First-principles data

Formula, Symmetry, System, Theory, Remark, Result
Ru2Cu7Al3, I-4m2, +1% biaxial strain in the (001) plane, BEEF-vdW, -, DOS within ~0.4 eV of EF 0.446 states/eV per atom; spin polarization near EF -5.25 %; largest atomic spin magnetic moment 0.315 μ_B
AgInSn, C2/m, -2% uniaxial strain along [001], PET-MAD-S 1.6 (machine-learned potential), -, V/N 24.6 Å³ per atom
Hf2Ru3N5, I4/mmm, on the lattice of Hf2Ti3N5, SCAN, -, net spin moment 0.18 μB/atom
CsGeO6I, P312, -, DFT (LDA), doubtful, hole effective mass (harmonic mean over directions) 1.981 m_0
CrRu2, C2/m, +2.4% biaxial strain in the (001) plane, DFT-r2SCAN, doubtful, E_strain 23.50 meV per atom
Pd4NiCuSn2, Pmmm, +1.5% shear strain between [010] and [001], DFT-r2SCAN, -, DOS within ~0.2 eV of EF 0.391 states/eV per atom; E_strain 0.746 meV per atom; shear stress 1.053 GPa
Ca3MgO12, C2, -, DFT-PBEsol, -, theoretical bandgap energy 2.53 eV
modified spinel Zn2SiO4, -, "-3.6% biaxial strain in the (100) plane, other dimensions held", PET-MAD-S 1.6 (machine-learned potential), -, E_strain 35.94 meV per atom; average of the two in-plane principal stresses (tension taken as positive) -17.69 GPa
ordered In0.5Ga0.25Al0.25N, Amm2, +0.5% uniaxial strain along [100], AK13, -, median optical transition energy E_med 7.208 eV
CdZn2BiSb, P-3m1, "-1.5% biaxial strain in the (0001) plane, other dimensions held", DFT-r2SCAN, -, DOS within ~0.2 eV of EF 0.287 states/eV per atom; E_strain 4.927 meV per atom; average of the two in-plane principal stresses (tension taken as positive) -1.962 GPa
CrFeIr2, P2/m, -, PET-OMat-S (machine-learned potential), -, V/N 12.7 Å³ per atom
Fe2Co3Ni2, R3m, -, SevenNet-0 (machine-learned potential), -, lowest ω_opt(Γ) (< 0 if imaginary) 14.39 cm⁻¹
MgLa2HfO6, R-3, on the lattice of MgLa2GeO6, DFT-r2SCAN, -, theoretical bandgap energy 5.14 eV
SrMoWS6, C2/c, -, DFT-r2SCAN, -, ΔHf -0.96 eV atom⁻¹
Fe4CoPd2Ni, I4/mmm, "+2.4% biaxial strain in the (001) plane, other dimensions held", EAM (force field), -, E_strain 13.67 meV per atom; average of the two in-plane principal stresses (tension taken as positive) 6.974 GPa
C4H12F4O2Se2Sn2, P-1, at 2 GPa, DFT (LDA), -, theoretical Eg (direct) 3.803 eV